First-principles data

Task: estimate the r²SCAN, from the optical spectrum result for KBa₃F₆ (space group R3̄m).
Answer: Drude plasma frequency 1.81 eV

Task: estimate the HSE06 result for huntite-type HoGa₃(BO₃)₄ (remark: 4f levels left out).
Answer: calculated bandgap 6.8 eV